Crystal & Symmetry & Theory & G [GPa] & Young's modulus E [GPa] & experimental value \\
\hline
tetragonal ditungsten boride & I4/mcm & r2SCAN+rVV10 & 175 & 451 & - \\
NaZnPO4 & P21/c & r2SCAN+rVV10 & 20 & 54 & - \\
monoclinic CaAsS$_{3}$ & P2$_{1}$/c & r2SCAN+rVV10 & 19 & 48 & - \\
cubic NaZr$_{3}$N$_{4}$ & Pm$\bar{3}$m & r2SCAN & 171 & 412 & - \\
hexagonal Hf$_{6}$CoBi$_{2}$ & P$\bar{6}$2m & r2SCAN+rVV10 & 70 & 177 & - \\
α-Ti & P63/mmc & r2SCAN & 54 & 139 & shear modulus 44.8 GPa (polycrystal, 298 K), Young's modulus 107 GPa (in tension) \\
Pb4SnSe5 & R-3m & r2SCAN+rVV10 & 31 & 78 & - \\
monoclinic HfTaSe$_{4}$ & C2/m & r2SCAN+rVV10 & 28 & 69 & - \\
monoclinic Rb$_{2}$HfSe$_{3}$ & C2/c & r2SCAN+rVV10 & 10 & 26 & - \\
wurtz-kesterite copper zinc germanium sulfide & - & r2SCAN+rVV10 & 37 & 97 & - \\
monoclinic Cu$_{2}$CdGeSe$_{2}$S$_{2}$ & C2 & r2SCAN & 27 & 72 & - \\
orthorhombic La$_{3}$PtSi$_{3}$ & Imm2 & r2SCAN & 34 & 89 & - \\
Ta2W5 & R-3m & r2SCAN & 125 & 328 & - \\
monoclinic TiV$_{6}$Mo$_{3}$ & P2$_{1}$/m & r2SCAN & 53 & 145 & - \\
orthorhombic LaZr$_{2}$N$_{2}$ & Immm & r2SCAN & 89 & 215 & - \\
tetragonal La$_{4}$Bi$_{3}$Te & I4/mmm & r2SCAN & 30 & 76 & - \\
orthorhombic Tb$_{2}$Pt$_{3}$Ge$_{5}$ & Cmc2$_{1}$ & r2SCAN+rVV10 & 56 & 146 & - \\
rhombohedral YZnPO & R$\bar{3}$m & r2SCAN & 62 & 156 & - \\
cubic LiMgPtAl & F$\bar{4}$3m & r2SCAN & 53 & 135 & - \\
Li2ZnSiS4 & Pc & r2SCAN+rVV10 & 23 & 60 & - \\
monoclinic KRe$_{2}$O$_{4}$F$_{7}$ & P2/c & r2SCAN+rVV10 & 15 & 36 & - \\
perovskite HoVO$_{3}$ & - & r2SCAN+U & 91 & 238 & - \\
hexagonal Sc$_{2}$BiTe & P$\bar{6}$m2 & r2SCAN+rVV10 & 40 & 101 & - \\
monoclinic Ag$_{2}$Ga$_{2}$TeS$_{3}$ & C2 & r2SCAN+rVV10 & 15 & 42 & - \\